DFT results

an adlayer of Cp on Al-terminated D023-ZrAl3(110) (slab cell with a surface area of 2.45 nm²) was studied in rev-vdW-DF2, where its work function Φ at 2.4 nm⁻² equals 4.05 eV, its average Bader charge per adsorbate at a coverage of 2.4 nm⁻² equals -0.78 e, its work function Φ at 2.9 nm⁻² equals 4.11 eV, its average Bader charge per adsorbate at a coverage of 2.9 nm⁻² equals -0.77 e, its work function Φ at 3.3 nm⁻² equals 4.07 eV and its average Bader charge per adsorbate at a coverage of 3.3 nm⁻² equals -0.77 e. Within PBEsol on rescaled r2SCAN geometries, a free-standing 3.05 nm thick (112) film of Al3Hf (I4/mmm) (D022 structure, 13 atomic layers) (remark: this method missed its lab check on elements' work functions) is found to have a work function Φ of 4.07 eV. A suspended 1.29 nm diameter [100]-oriented nanowire of Al3Ti (I4/mmm, No. 139) (D0_22, 32-atom repeat unit (Al24Ti8)) was studied in r2SCAN meta-GGA (remark: this method missed its lab check on elements' work functions; magnetic here, unlike the bulk, perhaps spuriously), where its work function Φ equals 3.95 eV. Within r2SCAN+rVV10, initially bare CoSi2(111), ending in a Si-Co-Si trilayer, after adsorbing 3.6 O per nm² (1.10 nm² cell) (remark: a rebuilt layer, which a real surface needn't reach) is found to have a WF of 5.40 eV and a modification-induced work function change, ΔΦ of 0.07 eV. Within r2SCAN meta-GGA, a free-standing 1.76 nm thick (100) film of TaN (Fm-3m) (8 atomic layers) (remark: this method missed its lab check on elements' work functions) is found to have a work function Φ of 3.04 eV. Within rev-vdW-DF2, a layer of atomically adsorbed N on θ-CuAl2(101) terminated by both Al and Cu (slab cell with a surface area of 1.41 nm²) (remark: the surface itself rearranges; may be far too high, as forms that rebuild the surface were set aside) is found to have a work function Φ at 10.7 nm⁻² of 4.16 eV, an average Bader charge per adsorbate at a coverage of 10.7 nm⁻² of -2.18 e, a work function Φ at 11.4 nm⁻² of 4.50 eV, an average Bader charge per adsorbate at a coverage of 11.4 nm⁻² of -2.14 e, a work function Φ at 12.1 nm⁻² of 4.52 eV and an average Bader charge per adsorbate at a coverage of 12.1 nm⁻² of -2.15 e. Within RPBE on rescaled r2SCAN geometries, a suspended 0.97 nm diameter [2-1-10]-oriented nanowire of Si2V (P6_222, No. 180) (27 atoms/cell, cell formula V9Si18) (remark: this method missed its lab check on elements' work functions; partly reconstructed from the ideal cut) is found to have a work function Φ of 4.36 eV. A free-standing 2.97 nm thick (110) film of AuAl2 (Fm-3m) (14 atomic layers) was studied in PBEsol on rescaled r2SCAN geometries (remark: this method missed its lab check on elements' work functions), where its work function Φ equals 4.60 eV.